Computed values

The etch step *TiF2 + *O + HF(g) + H2O(g) → *TiF2-F + *O-H + H2O(g), where F is shared with Ti (HF splitting its H-F bond over TiF2 and O, with H2O as the proton's relay) on fluorinated anatase TiO2(101), with 5.2 terminal F and 5.2 bridging F per nm² (cell area 1.16 nm²) was studied in rev-vdW-DF2//r2SCAN+rVV10 (remark: not checked against measurements; a higher saddle may lie on the way; the saddle covers only a later part of the step), where its activation energy from the adsorbed state equals 0.75 eV, its energy of the transition state relative to the isolated reactants equals 0.00 eV and its overall barrier including desorption (largest rise from any state to a later one) equals 1.39 eV.
The reaction Si-Si + CH3OH → Si-OCH3 + H-Si of one molecule with one Si-Si bond in a-Si:H (10% H, H12Si108 cell) (via the lowest-energy TS located among the bonds studied) was studied in r2SCAN+rVV10 (remark: barely checked against measurements; a learned potential made the glass; probably about 0.2 eV too low, to judge by coupled cluster on molecules; includes the molecule's move from another atom, where it may react more easily), where its barrier to reaction from the molecule's energetically most favourable state beside the bond equals 0.96 eV.
The ligand transfer F* + AlCl(CH3)2 → CH3* + AlFCl(CH3), which hands CH3 to a top Hf atom (originally bonded to 6 F; already with 2 CH3 in place of as many F) on HfF4(100) (1.52 nm² cell) was studied in rev-vdW-DF2//r2SCAN+rVV10 (remark: r2SCAN+rVV10 missed its lab check on barriers; a lower path may exist; the barrier may be largely the molecule's release from another site), where its activation energy from the adsorbed state equals 2.08 eV and its energy of the transition state relative to the isolated reactants equals 0.82 eV.
The etch step (*O)3Si(OH) + H2O(g) + H2O(g) → (*O)2Si(OH)2 + *OH + H2O(g) (H2O breaking the Si-O back bond, with a second H2O as the proton's relay) on (10-10) α-quartz SiO2 bearing 7.6 vicinal OH groups per nm² (in-plane cell area of 1.31 nm²) was studied in r2SCAN+rVV10 (remark: this method missed its lab check on barriers; a lower path may exist), where its activation energy from the adsorbed state equals 2.34 eV, its E(TS) − E(separated reactants) equals 1.01 eV and its reverse activation energy relative to the adsorbed products equals 0.15 eV.
Within rev-vdW-DF2//r2SCAN+rVV10, the etch step Br2(g) → Br (on 1 Al) + Br (on 1 O), with the surface's O-Al formed (Br2 breaking its Br-Br bond) on bare α-Al2O3(0001) (1.37 nm² cell) (remark: not checked against measurements) is found to have an E_act (measured from the beginning of the reaction pathway) of 0.41 eV, an E(TS) − E(separated reactants) of -0.35 eV and a reverse barrier (from the adsorbed state) of 0.41 eV.
The reaction GeCl2(g) → GeCl2* (addition to dangling bonds; the Ge atom bridges the two sites) at two bonded surface atoms (bare Ge and bare Ge) on H-covered Ge(110) surface, apart from the reacting sites (surface supercell of 1.36 nm²) was studied in r2SCAN+rVV10 (remark: this method missed its lab check on barriers; a barrierless path may exist; a lower path may exist), where its activation energy from the adsorbed state equals 0.19 eV, its apparent activation energy (TS relative to the separated reactants) equals -0.73 eV and its reverse activation barrier E_a(rev) equals 0.30 eV.
Within ωB97M-V//r2SCAN+rVV10, the ligand transfer O* + COF2 → O-COF* + F*, which hands F to a top Sn atom (originally bonded to 5 O) on bare rutile SnO2(110) (1.29 nm² cell) (remark: not checked against measurements; a barrierless path may exist; a higher saddle may lie on the way; sensitive to the slab's thickness; the saddle covers only a later part of the step) is found to have an activation energy from the adsorbed state of 0.89 eV and an energy of the transition state relative to the isolated reactants of -0.90 eV.
The reaction F* + H* → HF(g) (recombinative desorption) at the two atoms of one dimer (Ge-F and Sn-H) on otherwise hydrogen-covered germanium (001)-(2×1) surface (surface supercell of 2.56 nm²) was studied in r2SCAN+rVV10 (remark: this method missed its lab check on barriers), where its ΔE‡ equals 1.67 eV and its reverse activation energy from the adsorbed products equals 0.53 eV.
Within r2SCAN+rVV10, the reaction H* + H* → H2(g) (recombinative desorption) at two top atoms that face each other across a trough (Al-H and N-H) on otherwise uncovered (10-10) surface of AlN (surface supercell of 1.23 nm²) (remark: this method missed its lab check on barriers) is found to have a ΔE‡ of 1.13 eV, a reverse activation energy from the adsorbed products of 0.02 eV and an overall energy barrier including desorption (largest rise from any state to a later one) of 1.38 eV.
Within rev-vdW-DF2//r2SCAN+rVV10, the ligand transfer F* + SiCl2(CH3)2 → Cl* + SiFCl(CH3)2, which hands Cl to a top Ga atom (originally bonded to 3 N and 3 F) on GaN(0001):F (3 F per 4 top Ga) (cell area 1.40 nm²) (remark: r2SCAN+rVV10 missed its lab check on barriers; a higher saddle may lie on the way; other bonds change too; the polar slab has an unscreened field) is found to have an activation energy from the adsorbed state of 0.33 eV, an energy of the transition state relative to the isolated reactants of -0.79 eV, a reverse activation energy from the adsorbed products of 1.04 eV and an overall barrier including desorption (largest rise from any state to a later one) of 1.08 eV.
The reaction N-H* + N-AlMe(OiPr)* → (N)2Al(OiPr)* + CH4 (later ligand exchange; following N-H* + AlMe2(OiPr) → N-AlMe(OiPr)* + CH4; the grafted Al is bonded to one N and two NH2 of the surface) on β-Si3N4(0001) with respective NH2 and NH surface densities of 6.0 and 6.0 nm⁻² (simulation cell of area 1.50 nm²) was studied in r2SCAN+rVV10 (remark: this method missed its lab check on barriers; a higher saddle may lie on the way; other bonds change too), where its reaction barrier equals 1.02 eV and its reverse activation energy relative to the adsorbed products equals 1.16 eV.
Within HSE06-D3(BJ)//r2SCAN+rVV10, the ligand transfer F* + Ga(CH3)3 → CH3* + GaF(CH3)2, which hands CH3 to a top Zr atom (originally bonded to 5 F and 3 O) on F-terminated m-ZrO2(-111) (18.0 F nm⁻²) (cell area 1.33 nm²) (remark: r2SCAN+rVV10 missed its lab check on barriers; a lower path may exist; the starting site has a lower form; the surface is metastable, as it has a lower form) is found to have an activation energy from the adsorbed state of 0.63 eV, an energy of the transition state relative to the isolated reactants of 0.00 eV and a reverse activation energy from the adsorbed products of 0.60 eV.
The reaction La-O + H2O → La-OH + H-O of one molecule with one La-O bond in La2Hf2O7 in non-crystalline form (via the lowest-energy TS located among the bonds studied) was studied in rev-vdW-DF2 on r2SCAN+rVV10 geometries (remark: barely checked against measurements; a learned potential made the glass; probably about 0.2 eV too low, to judge by coupled cluster on molecules; the search is unsure in glasses with a metal; the attacked bond doesn't fully break), where its barrier to reaction from the molecule's energetically most favourable state beside the bond equals 0.07 eV.
Within RPBE//r2SCAN+rVV10, the etch step (*AsH)(*F)GaF2 → the surface without it + GaF3(g) (GaF3 leaving; once the site has reacted with 3 HF) on bare GaAs(110) (1.35 nm² cell) (remark: not checked against measurements; it's only for a move to another site; the saddle may be that of another motion) is found to have an E_act of 0.66 eV, a reverse activation energy relative to the adsorbed products of 0.65 eV and an overall energy barrier (largest increase from any state to a subsequent one, including desorption) of 0.97 eV.
The reaction AlCl3(g) + NH2* → NH(AlCl2)* + HCl(g) (exchange with a surface group; the two bonds swap partners) at a surface In atom on otherwise H-covered InN(0001) (H on three top atoms in four, a neighbouring In bears H, 1.30 nm² cell) was studied in HSE06-D3(BJ)//r2SCAN+rVV10 (remark: not checked against measurements; a higher saddle may lie on the way; other bonds change too; the saddle covers only a later part of the step; the saddle may be that of another motion; the surface rearranged as it relaxed), where its transition-state energy relative to an intermediate equals 2.76 eV, its apparent activation energy (TS relative to the separated reactants) equals -0.68 eV and its overall energy barrier including desorption (largest rise from any state to a later one) equals 2.99 eV.
The etch step (*O)Si(OH)3 + H2O(g) → *OH + Si(OH)4(g) (H2O breaking the last Si-O back bond, with a neighbouring group of the surface as the proton's relay; once the site has reacted with 2 H2O) on amorphous Si2N2O with 1.7 NH2, 3.4 OH and 3.4 NH per nm² (at the Si that starts bonded to O at 1.62, O at 1.63, O at 1.63 and O at 1.68 Å, whose 1.68 Å bond breaks, 1.18 nm² cell) was studied in rev-vdW-DF2//r2SCAN+rVV10 (remark: r2SCAN+rVV10 missed its lab check on barriers; a barrierless path may exist; a higher saddle may lie on the way; its edge-sharing tetrahedra may be unusually reactive; one patch of a glass that a learned potential made; one site of one small amorphous model; the saddle covers only a later part of the step; the surface is metastable, as it has a lower form), where its activation energy from the adsorbed state equals 0.71 eV and its E(TS) − E(separated reactants) equals 0.04 eV.
Within HSE06-D3(BJ)//r2SCAN+rVV10 with a ωB97M-V cluster correction, the reaction CH3(g) + H* → CH4(g) (abstraction by a radical) at a surface Si atom on H-passivated Si(001)-2×1 (simulation cell of area 2.36 nm²) (remark: r2SCAN+rVV10 missed its lab check on barriers) is found to have an activation energy from the adsorbed state of 0.21 eV, a ΔE‡ relative to separated reactants of 0.06 eV, a reverse activation energy relative to the adsorbed products of 1.43 eV and an overall energy barrier including desorption (largest rise from any state to a subsequent one) of 0.21 eV.
Within HSE06-D3(BJ)//r2SCAN+rVV10, the etch step (*Ge)2(*GeH)Si(OH) + H2O(g) + H2O(g) → (*Ge)(*GeH)Si(OH)2 + *GeH + H2O(g) (H2O breaking the Si-Ge back bond, with a second H2O as the proton's relay) on OH/H-terminated Si0.5Ge0.5(100) (OH on Si and H on Ge in each dimer, alternating sides of the row) (Si site, starting coordination 1 O (1.66 Å) + 3 Ge (2.39, 2.39, 2.46 Å), rupture of the 2.39 Å bond, lateral cell area 1.22 nm²) (remark: r2SCAN+rVV10 missed its lab check on barriers; one random arrangement of the alloy) is found to have an activation energy from the adsorbed state of 1.76 eV, an E(TS) − E(separated reactants) of 0.50 eV and a reverse activation energy relative to the adsorbed products of 1.24 eV.
Within RPBE//r2SCAN+rVV10, the reaction GaCl3(g) → GaCl2* + Cl* (dissociative adsorption; GaCl2 goes to the As atom and Cl to the In atom) at two bonded surface atoms (bare In and bare As) on clean InAs(110) (1.57 nm² cell) (remark: r2SCAN+rVV10 missed its lab check on barriers) is found to have an activation energy from the adsorbed state of 0.63 eV, an apparent activation energy (TS relative to the separated reactants) of -0.46 eV and a reverse activation barrier E_a(rev) of 0.09 eV.
Within rev-vdW-DF2//r2SCAN+rVV10, the reaction N (adatom) + Si (top layer) → N (top layer) + Si (adatom) (an adatom's exchange into the top layer) on adsorbate-free Si0.75Ge0.25(001)-(2×1) with its in-plane lattice constrained to that of Si (−1.0%) (surface supercell of 2.36 nm²) (remark: not checked against measurements; may be too high, as neighbouring dimers tilt alike at a saddle; one random arrangement of the alloy) is found to have a ΔE‡ of 0.69 eV and a reverse barrier from an intermediate of 0.26 eV.
The reaction PH2* → PH* + H* (decomposition of an adsorbed fragment; the group's H moves to a surface C atom that is two bonds from its site) at two neighbouring top atoms (C-PH2 and bare C) on otherwise H-terminated diamond(111) (simulation cell of area 0.88 nm²) was studied in HSE06-D3(BJ)//r2SCAN+rVV10 with a CCSD(T) cluster correction (remark: r2SCAN+rVV10 missed its lab check on barriers), where its reaction barrier equals 0.42 eV and its reverse activation barrier E_a,r equals 1.36 eV.
Within r2SCAN+rVV10, the etch step CHF3(g) → CHF2 (on 1 O) + F (on 1 Ge) (CHF3 breaking its C-F bond) on rutile-structured GeO2 (110) surface without adsorbates (in-plane cell area of 1.07 nm²) (remark: not checked against measurements; a lower path may exist; sensitive to the slab's thickness) is found to have an activation energy from the adsorbed state of 1.14 eV, an E(TS) − E(separated reactants) of 0.45 eV, a backward barrier of 2.16 eV and an overall energy barrier (largest rise from any state to a later one) of 1.14 eV.
Within rev-vdW-DF2//r2SCAN+rVV10, the reaction O-H* + (O)2Zr(C5H5)(NMe2)* → (O)3Zr(C5H5)* + HNMe2 (later ligand exchange; following O-H* + ZrCp(NMe2)3 → O-Zr(C5H5)(NMe2)2* + HNMe2 and then O-H* + O-Zr(C5H5)(NMe2)2* → (O)2Zr(C5H5)(NMe2)* + HNMe2; the grafted Zr is bonded to three O of the surface) on monoclinic HfO2(001) hydroxylated to 7.6 bridging OH/nm² (simulation cell of area 1.06 nm²) (remark: r2SCAN+rVV10 missed its lab check on barriers; a higher saddle may lie on the way) is found to have a reaction barrier of 0.76 eV and a reverse activation energy relative to the adsorbed products of 0.32 eV.
Within RPBE//r2SCAN+rVV10, the reaction O-H* + O-In(NMe2)2* → (O)2In(NMe2)* + HNMe2 (later ligand exchange; following O-H* + In(NMe2)3 → O-In(NMe2)2* + HNMe2; the grafted In is bonded to two O of the surface) on hydroxylated bixbyite In2O3(111) with 3.4×10¹⁴ cm⁻² bridging OH groups (surface supercell of 1.78 nm²) (remark: r2SCAN+rVV10 missed its lab check on barriers) is found to have a ΔE‡ of 0.06 eV and a reverse activation energy from the adsorbed products of 0.14 eV.
Within RPBE//r2SCAN+rVV10, the ligand transfer F* + Ga(NMe2)3 → NMe2* + GaF(NMe2)2, which hands NMe2 to a top Ga atom (originally bonded to 5 F) on GaF3(01-12) at its fivefold site (cell area 2.01 nm²) (remark: r2SCAN+rVV10 missed its lab check on barriers; a higher saddle may lie on the way; a lower path may exist; the saddle may be that of another motion) is found to have an activation energy from the adsorbed state of 0.73 eV, an energy of the transition state relative to the isolated reactants of 0.41 eV and a reverse activation energy from the adsorbed products of 0.54 eV.
Within r2SCAN+rVV10, the etch step *PH2 + *PH → *P + PH3(g) (PH3 forming from PH2 and a neighbouring PH; once the site has reacted with 3 HF) on pristine GaP(110) (in-plane cell area of 1.25 nm²) (remark: not checked against measurements; the initial surface may have a lower form) is found to have an E_act of 0.81 eV.
Within r2SCAN+rVV10, the etch step HCl(g) → Cl (on 3 Pd) + H (on 3 Pd) (HCl breaking its H-Cl bond) on bare Pd(111) (1.05 nm² cell) (remark: not checked against measurements; no saddle was found; r2SCAN+rVV10's magnetism here may be an artefact) is found to have a ΔE‡ relative to the initial state of 0.00 eV.
The reaction Si-N + HBr → Si-Br + H-N of one molecule with one Si-N bond in silicon-rich hydrogenated amorphous silicon nitride (SiN:H) with 13% H (modelled as Si52N56H16) (at one 1.78 Å bond picked for a low transition state, with the attacked Si bonded to 3 N and 1 Si, and the leaving N to 3 Si at angles of 103° and 113° to the bond) was studied in r2SCAN on r2SCAN+rVV10 geometries (remark: barely checked against measurements; the glass is a bond-switching model; probably about 0.2 eV too low, to judge by coupled cluster on molecules; next to no barrier is left with zero-point energy; the attacked bond doesn't fully break), where its barrier to reaction from the molecule's energetically most favourable state beside the bond equals 0.06 eV.
Within r2SCAN+rVV10, the reaction Cl* + H* → HCl(g) (recombinative desorption) at neighbouring atoms of two dimers in one row (Si-Cl and Si-H) on otherwise H-covered Si0.25Ge0.75(001)-2×1 (2.51 nm² cell) (remark: this method missed its lab check on barriers; a lower path may exist; one random arrangement of the alloy) is found to have a ΔE‡ of 3.03 eV, a reverse activation energy from the adsorbed products of 0.06 eV and an overall energy barrier including desorption (largest rise from any state to a later one) of 3.19 eV.
The etch step CH3F(g) → CH3 (on 3 Re) + F (on 3 Re) (CH3F breaking its C-F bond) on Re (0001) surface, no adsorbates (cell area 1.05 nm²) was studied in rev-vdW-DF2//r2SCAN+rVV10 (remark: not checked against measurements), where its activation energy from the adsorbed state equals 1.14 eV, its energy of the transition state relative to the isolated reactants equals 0.87 eV, its barrier height for the reverse reaction equals 2.55 eV and its overall barrier (largest rise from any state to a later one) equals 1.14 eV.